DFT results

Crystal; System; Method; Remark; Result
wurtzite Al0.67Sc0.33N alloyed with Ga at 16.7% of the cation sites; (0001) layer under equibiaxial strain of 0%, one Al24Sc16Ga8N48 special quasi-random cell, domain-wall-free polarity inversion through the h-BN-like layered structure; HSE06 on r2SCAN+rVV10 geometries; not checked against measurements; polarization switching barrier 268.1 meV per formula unit
wurtzite ZnO alloyed with Cd at 33.3% of the cation sites; stress-free, one Zn32Cd16O48 SQS, homogeneous ferroelectric reversal along the path through the layered-hexagonal nonpolar reference; r2SCAN+rVV10; not checked against measurements; "polarization switching barrier 85.3 meV per formula unit; energy difference between the reversed and initial states at fixed dopant positions 0.1 meV per formula unit; switched charge density along c divided by two (P_s) 77.5 μC/cm2"
wurtzite AlN alloyed with Lu at 8.33% of the cation sites; stress-free, one Al44Lu4N48 SQS, homogeneous ferroelectric reversal along the path through the layered-hexagonal nonpolar reference; DFT-PBEsol; not checked against measurements; "polarization switching barrier 170.0 meV per formula unit; energy difference between the reversed and initial states at fixed dopant positions 0.2 meV per formula unit; switched charge density along c divided by two (P_s) 127.1 μC/cm2"
HfO2 (Pca2₁) doped with Si at 6.25% of the cation sublattice; (111) epitaxial film, +2% biaxial strain, alloy modeled by one Hf30Si2O64 SQS, polarization reversal of 32 formula units along the lowest path found without constraints; DFT-PBEsol; "not checked against measurements; the polar phase is strongly distorted; the path passes a structure below both polar states"; polarization switching barrier 5.6 meV per formula unit